Simulation summary

Compound & Symmetry & Case & expt. & Functional & Remark & Result \\
\hline
Fe4 Ni3 O24 P6 & P$\bar{1}$ & - & - & r2SCAN+U & - & theoretical lowest direct bandgap 2.43 eV \\
La3 Ni3 Zn1 & Cmcm & - & - & GGA-PBEsol & - & ρ 7.74 g/cc; signed distance to the hull of all other phases (positive above) -2 meV/atom; total density of states (TDOS) at E$_{F}$ 0.82 per eV per atom \\
Hg3ZnTe4 & I-42m & (001) surface & - & HSE06, as a correction to r2SCAN+rVV10 & - & IP (HSE06) 5.10 eV; HSE06 electron affinity of the most stable surface 4.51 eV \\
(SF6)7(SeF6) & Im-3m & - & - & rev-vdW-DF2 & - & ρ 2.48 g/cc; signed distance to the hull of all other phases (positive above) 7 meV/atom \\
MnFePd5Cd & P4/mmm & - & - & r²SCAN & - & maximum magnetic moment on an individual atom 4.23 μB; magnetization 0.00 T; magnitude of the spin polarisation P at the Fermi energy 0.00 %; magnetic energy difference ΔE = E$_{other}$ − E$_{FM}$ (lowest-energy other order) -15 meV per magnetic atom \\
Ta8Rh & I4/mmm & (301) surface & - & r²SCAN & - & work function 4.68 eV \\
Hf1 O6 Sr4 & R$\bar{3}$c & - & - & r²SCAN & - & formation energy from the elements -3.22 eV/atom \\
Al1 Fe2 Mo1 & Fm$\bar{3}$m & (311) facet & - & r²SCAN & - & work function 4.06 eV \\
Mg3 O8 V2 & Cmce & - & - & r2SCAN (on a learned potential's structures, which DFT didn't relax again where its forces were small, with any size correction from that potential's own relaxations) & - & migration energy E$_{m}$ of H_i along the easiest route 0.419 eV \\
PtSnTe & Pca21 & - & - & r²SCAN & - & formation energy from the elements -0.57 eV/atom \\
Pt3Ag2 & R-3m & (0001) surface & - & RPBE & on (0001), next to Pt & E$_{a}$(H$_{2}$(g) dissociative adsorption, RPBE) 0.41 eV; RPBE transition-state energy for H$_{2}$ dissociation 0.41 eV; RPBE energy of H$_{2}$ fragments coadsorbed on neighboring sites -0.68 eV \\
Hg1 Mo1 O4 & C2/c & - & - & r²SCAN & no self-trapped carrier was found & self-trapping energy E$_{ST}$ for electrons 0.00 eV \\
La3 Mn2 O14 Sb3 & R$\bar{3}$m & - & - & HSE & the magnetic order is undecided & maximum magnetic moment on an individual atom 4.29 μB; magnetization 0.00 T; magnetic energy difference ΔE = E$_{other}$ − E$_{FM}$ (lowest-energy other order) -1 meV per magnetic atom \\
Be2 Ga1 Ru2 & P4/mbm & - & - & r²SCAN & - & ρ 8.74 g/cc; signed distance to the hull of all other phases (positive above) -32 meV/atom; cohesive energy (E$_{coh}$) 5.05 eV/atom; total density of states (TDOS) at E$_{F}$ 0.19 per eV per atom \\
Ca2 F1 Ge1 Na1 O4 & Pnma & - & - & HSE & - & net magnetization 0.00 μB per atom \\
Sr2ZnWO6 & P21/c & - & - & r2SCAN+rVV10 & - & formation energy from the elements -2.77 eV/atom \\
Br3 Cl3 Ta1 Tl1 & R3m & (11$\bar{2}$0) facet & - & the study of adsorption in HSE06 (starting from r2SCAN+rVV10's structures) & - & HSE06 adsorption energy of CO -0.07 eV \\
Cu2 Ge1 Hg1 S3 Se1 & Cm & - & - & HSE & - & theoretical bandgap 1.02 eV \\
epsilon-InSe & - & (11$\bar{2}$4) facet & - & r2SCAN+rVV10 & - & surface energy σ 0.71 J m-2 \\
Dy2 Pd1 Tb1 & Pnma & (031) facet & - & GGA-PBEsol & - & work function 3.39 eV \\
B2 ZrCo & Pm-3m & (221) surface & - & r²SCAN & - & work function 3.41 eV \\
Dy2 Mo3 O12 & P$\bar{4}$2$_{1}$m & (001) facet, slab: large & - & the study of adsorption in HSE06+D4 (starting from r2SCAN's structures) & - & HSE06-D4 adsorption energy of OH 2.12 eV \\
Cu2 Hg1 Sn1 Te4 & I$\bar{4}$ & (112) facet & - & r2SCAN+rVV10 & - & surface energy σ 0.44 J m-2 \\
Co1 Ge2 Zr2 & C2/m & - & - & r²SCAN & - & net magnetization 0.00 μB per atom \\
In3 Rh1 Sc4 & P4/mmm & - & - & r²SCAN & the magnetic order is undecided & maximum magnetic moment on an individual atom 0.39 μB; magnetization 0.00 T; magnitude of the spin polarisation P at the Fermi energy 0.00 %; magnetic energy difference ΔE = E$_{other}$ − E$_{FM}$ (lowest-energy other order) -3 meV per magnetic atom \\
Pr2 Si4 Tb3 & Pnma & - & - & r²SCAN & - & formation energy from the elements -0.84 eV/atom \\
Mg1 O3 Zr1 & R3c & - & - & HSE06 with spin-orbit coupling where it matters, at 300 K & - & electron density-of-states effective mass (HSE06) 6.97 m0 \\
double perovskite Sr$_{2}$MnMoO$_{6}$ & P2$_{1}$/c & - & Sr2MnMoO6 ((NH4)3FeF6 type, Fm-3m): density = 5.516 g/cm³ (X-ray density) & r²SCAN & - & ρ 5.53 g/cc; signed distance to the hull of all other phases (positive above) -3 meV/atom; cohesive energy (E$_{coh}$) 5.63 eV/atom \\
Hf1 O4 Si1 & I4$_{1}$/amd & (310) facet & - & r2SCAN+rVV10 & - & surface energy σ 1.62 J m-2 \\
FePd5 & Cmmm & (010) surface & - & r²SCAN & - & E$_{ads}$(O) from r2SCAN 1.22 eV; adsorption energy of CO calculated with the r²SCAN functional -1.83 eV; difference in adsorption energy (O minus CO) at the r2SCAN level 3.041 eV \\
Mg3CdO4 & Pmn21 & - & - & r²SCAN & - & ρ 4.04 g/cc; signed distance to the hull of all other phases (positive above) 106 meV/atom; cohesive energy (E$_{coh}$) 4.63 eV/atom \\
Ba16Hf7WO32 & P4/mmm & - & - & PBE0 & - & mean atomic volume 16.6 Å3/atom \\